First-principles data

Q: What does DFT (r2SCAN) give for amorphous Si71Ca29 oxynitride with 44% N (remark: a learned potential made the glass)?
A: The static dielectric constant is 8.70.